First-principles data

| formula | symmetry | theory | result |
|---|---|---|---|
| C₅HfTa₂W₂ | P6₃/mmc | r2SCAN | density 14.48 g cm⁻³; energy relative to the most stable decomposition products 139 meV per atom; crystal binding energy relative to isolated atoms 8.07 eV per atom; DOS at EF 0.26 per eV per atom |
| BaPbSe₄Tl₂ | I222 | r2SCAN+rVV10 | density 7.70 g cm⁻³; energy relative to the most stable decomposition products 38 meV per atom; crystal binding energy relative to isolated atoms 3.52 eV per atom |